With r2SCAN+rVV10, we obtain for one Rh atom on a free-standing octahedral (1T) PtSe₂ monolayer missing one Se atom from the upper face and a nearest Se atom from the lower face (initial adsorption site, periodic layer of 46 atoms per supercell) a top filled electronic level, measured from the vacuum level on the side where the atom sits of -5.55 eV and an energy of the lowest unoccupied state referenced to the atom-side vacuum level of -4.81 eV.
Calculations on single Na atom on freestanding 1T-HfS₂ monolayer with one S vacancy in the top S layer (as adsorbed, incident from above, supercell with 47 atoms in the sheet) with r2SCAN+rVV10 (remark: the spin state depends on the k-mesh) yield a top filled electronic level, measured from the vacuum level on the side where the atom sits of -4.52 eV and an energy of the lowest unoccupied state referenced to the atom-side vacuum level of -4.43 eV.
Calculations on single cadmium adatom on suspended monolayer MoSe₂ (1H polytype) without defects (initial adsorption site, periodic layer of 81 atoms per supercell) with r2SCAN+rVV10 yield a top filled electronic level, measured from the vacuum level on the side where the atom sits of -5.45 eV and an energy of the lowest unoccupied state referenced to the atom-side vacuum level of -4.03 eV.
Calculations on Na on free-standing pristine 1L 1H-MoS₂ under +6% biaxial strain (tensile) (initial adsorption site, periodic layer of 81 atoms per supercell) with HSE06+rVV10 on r2SCAN+rVV10 geometries (remark: the spin state depends on the k-mesh) yield a top filled electronic level, measured from the vacuum level on the side where the atom sits of -4.99 eV and an energy of the lowest unoccupied state referenced to the atom-side vacuum level of -4.55 eV.
Calculations on one Ni atom on free-standing monolayer 1T-PtS2 with one S vacancy in the upper face (where it lands from above, in a periodic sheet of 47 atoms) with r2SCAN+rVV10 yield a top filled electronic level, measured from the vacuum level on the side where the atom sits of -6.38 eV and an energy of the lowest unoccupied state referenced to the atom-side vacuum level of -4.61 eV.
Calculations on single Y atom on freestanding 1T-HfSe₂ monolayer with one Se vacancy in the top Se layer (as adsorbed, incident from above, supercell with 47 atoms in the sheet) with HSE06+rVV10 on r2SCAN+rVV10 geometries (remark: the spin state depends on the k-mesh) yield a top filled electronic level, measured from the vacuum level on the side where the atom sits of -4.38 eV and an energy of the lowest unoccupied state referenced to the atom-side vacuum level of -4.10 eV.
With HSE06+rVV10 on r2SCAN+rVV10 geometries, we obtain for one V atom on free-standing monolayer h-BN with a single B vacancy (where it lands, in a periodic sheet of 71 atoms) a top filled electronic level, measured from the vacuum level on the side where the atom sits of -5.21 eV and an energy of the lowest unoccupied state referenced to the atom-side vacuum level of -2.37 eV.
Calculations on isolated Pd atom on free-standing monolayer 1H-MoS₂ with one Re-for-Mo substitution (initial adsorption site, periodic layer of 81 atoms per supercell) with HSE06+rVV10 on r2SCAN+rVV10 geometries (remark: the spin state depends on the k-mesh) yield a top filled electronic level, measured from the vacuum level on the side where the atom sits of -4.57 eV and an energy of the lowest unoccupied state referenced to the atom-side vacuum level of -4.13 eV.
Calculations on one Mn atom on free-standing monolayer 1H-WS2 with one S vacancy in the upper face (where it lands from above, in a periodic sheet of 80 atoms) with r2SCAN+rVV10 yield a top filled electronic level, measured from the vacuum level on the side where the atom sits of -5.47 eV and an energy of the lowest unoccupied state referenced to the atom-side vacuum level of -4.08 eV.
Calculations on an isolated Co atom on suspended single-layer h-BN containing a hexavacancy whose 6 edge atoms are each passivated by one H (initial adsorption site, periodic layer of 72 atoms per supercell) with r2SCAN+rVV10 yield a top filled electronic level, measured from the vacuum level on the side where the atom sits of -4.07 eV and an energy of the lowest unoccupied state referenced to the atom-side vacuum level of -2.42 eV.
Calculations on Mn single atom on pristine 1T-phase PtSe₂ monolayer, free-standing (initial adsorption site, periodic layer of 48 atoms per supercell) with HSE06+rVV10 on r2SCAN+rVV10 geometries yield a top filled electronic level, measured from the vacuum level on the side where the atom sits of -5.09 eV and an energy of the lowest unoccupied state referenced to the atom-side vacuum level of -4.22 eV.
With r2SCAN+rVV10, we obtain for isolated Rh atom on substrate-free 1H-MoS₂ single layer with a same-side S vacancy pair on nearest-neighbour sites of the upper face (as adsorbed, incident from above, supercell with 79 atoms in the sheet) a top filled electronic level, measured from the vacuum level on the side where the atom sits of -5.67 eV and an energy of the lowest unoccupied state referenced to the atom-side vacuum level of -5.11 eV.
Calculations on one Sn atom on a free-standing octahedral (1T) PtSe₂ monolayer missing one Se atom from the upper face and a nearest Se atom from the lower face (initial adsorption site, periodic layer of 46 atoms per supercell) with HSE06+rVV10 on r2SCAN+rVV10 geometries yield a top filled electronic level, measured from the vacuum level on the side where the atom sits of -5.69 eV and an energy of the lowest unoccupied state referenced to the atom-side vacuum level of -4.90 eV.
Calculations on single Li atom on freestanding pristine monolayer InSe (initial adsorption site, periodic layer of 64 atoms per supercell) with HSE06+rVV10 on r2SCAN+rVV10 geometries (remark: the spin state depends on the k-mesh) yield a top filled electronic level, measured from the vacuum level on the side where the atom sits of -3.95 eV and an energy of the lowest unoccupied state referenced to the atom-side vacuum level of -3.81 eV.
Calculations on one Ag atom on a suspended 1H-MoS₂ monolayer having a single upper-face S vacancy, with 4% biaxial tensile strain (as adsorbed, incident from above, supercell with 80 atoms in the sheet) with r2SCAN+rVV10 yield a top filled electronic level, measured from the vacuum level on the side where the atom sits of -5.40 eV and an energy of the lowest unoccupied state referenced to the atom-side vacuum level of -5.06 eV.
Calculations on Cu single atom + V_Se(top) in free-standing 1H-MoSe₂ monolayer (as adsorbed, incident from above, supercell with 80 atoms in the sheet) with r2SCAN+rVV10 yield a top filled electronic level, measured from the vacuum level on the side where the atom sits of -4.87 eV and an energy of the lowest unoccupied state referenced to the atom-side vacuum level of -4.51 eV.
Calculations on individual Pt atom on a free-standing 1H-MoSe₂ membrane with a defect cut from its upper face by removing one Mo and three Se atoms bonded to it (as adsorbed, incident from above, supercell with 77 atoms in the sheet) with r2SCAN+rVV10 yield a top filled electronic level, measured from the vacuum level on the side where the atom sits of -5.36 eV and an energy of the lowest unoccupied state referenced to the atom-side vacuum level of -4.91 eV.
Calculations on one Mn atom on free-standing monolayer 1H-MoTe2 with one Te vacancy in the upper face (where it lands from above, in a periodic sheet of 62 atoms) with HSE06+rVV10 on r2SCAN+rVV10 geometries yield a top filled electronic level, measured from the vacuum level on the side where the atom sits of -5.21 eV and an energy of the lowest unoccupied state referenced to the atom-side vacuum level of -3.84 eV.
Calculations on one Sr atom on free-standing monolayer h-BN with a single B vacancy whose 3 rim atoms are replaced by O (where it lands, in a periodic sheet of 71 atoms) with HSE06+rVV10 on r2SCAN+rVV10 geometries yield a top filled electronic level, measured from the vacuum level on the side where the atom sits of -3.10 eV and an energy of the lowest unoccupied state referenced to the atom-side vacuum level of -1.81 eV.
With r2SCAN+rVV10, we obtain for Ta single atom + V_S(top) in free-standing 1H-MoS₂ monolayer (as adsorbed, incident from above, supercell with 80 atoms in the sheet) a top filled electronic level, measured from the vacuum level on the side where the atom sits of -4.69 eV and an energy of the lowest unoccupied state referenced to the atom-side vacuum level of -4.16 eV.
With HSE06+rVV10 on r2SCAN+rVV10 geometries, we obtain for one W atom on freestanding single-layer h-BN with an isolated N monovacancy (as adsorbed, incident from above, supercell with 71 atoms in the sheet) a top filled electronic level, measured from the vacuum level on the side where the atom sits of -4.76 eV and an energy of the lowest unoccupied state referenced to the atom-side vacuum level of -2.92 eV.
Calculations on single Fe atom on freestanding 1T-PtSe₂ monolayer with one Se vacancy in the top Se layer (as adsorbed, incident from above, supercell with 47 atoms in the sheet) with HSE06+rVV10 on r2SCAN+rVV10 geometries yield a top filled electronic level, measured from the vacuum level on the side where the atom sits of -5.91 eV and an energy of the lowest unoccupied state referenced to the atom-side vacuum level of -4.45 eV.
Calculations on Y single atom + V_Se(top) in free-standing 1H-MoSe₂ monolayer (as adsorbed, incident from above, supercell with 80 atoms in the sheet) with r2SCAN+rVV10 yield a top filled electronic level, measured from the vacuum level on the side where the atom sits of -4.71 eV and an energy of the lowest unoccupied state referenced to the atom-side vacuum level of -4.18 eV.
Calculations on one Fe atom on a free-standing 1H-WSe₂ sheet with an isolated W vacancy (as adsorbed, incident from above, supercell with 80 atoms in the sheet) with HSE06+rVV10 on r2SCAN+rVV10 geometries yield a top filled electronic level, measured from the vacuum level on the side where the atom sits of -5.17 eV and an energy of the lowest unoccupied state referenced to the atom-side vacuum level of -4.55 eV.